Calculated properties

DFT-r2SCAN predicts that Ga1 N2 Ni4 Zn1 in P6̄m2 has an elastic constant C33 of 273.4 GPa, an elastic constant C44 of 83.15 GPa, a Poisson's ratio (Hill average) of 0.322, a longitudinal speed of sound in a polycrystal of 5.763 km/s, a transverse speed of sound in a polycrystal of 2.956 km/s and an elastic Debye temperature of 450.5 K.
PET-MAD-S 1.6 (machine-learned potential) gives Cd2 Pb3 S3 Te2 in R3m (+3% uniaxial strain along [1-100]) a volume of 27.7 Å³ per atom.